Calculated properties

According to PW91, a sheet of CoTe2 (two layers, turned 180°, Te over Te) has an electron work function of 4.8 eV.

At the vdW-DF-cx level, VWSi2C4 [P3m1, no. 156] (2 + 2 superlattice) (remark: doubtful: it includes the strain energy of another functional's geometry) shows a formation energy of 0.2 eV atom⁻¹.

According to DFT-PBE, Ti2CoRuPt2Cu2 [Pmmm, no. 47] (1 + 1 superlattice) has a net spin moment of 0.0 μ_B/atom.

According to DFT-PBE, TiNbC [P3m1] has a calculated energy gap of 0.0 eV.